Computed values

When ordered ZnSe0.4Te0.6 (#8) is calculated with r2SCAN meta-GGA, the average distance from the Zn site to its 4 nearest neighbors is 2.572 angstrom.
When ordered ZnS0.25Se0.75 (#8) is calculated with DFT (PBE), the average distance from the Zn site to its 4 nearest neighbors is 2.454 angstrom.
When Zn4S3Se (Pm) is calculated with DFT (PBEsol), the average distance from the Zn site to its 4 nearest neighbors is 2.351 angstrom.
We ran DFT (PBE) on Zn2SSe (Cm) and found that its average distance from the Zn site to its 4 nearest neighbors is 2.422 angstrom.